Computed values

Compound & Symmetry & Method & Net magnetic moment [μB/atom] \\
\hline
CuHf & P4/nmm & DFT-PBEsol & 0.00 \\
Li$_2$Mo$_3$Se$_4$ & R$\bar{3}$ & DFT (r2SCAN) & 0.00 \\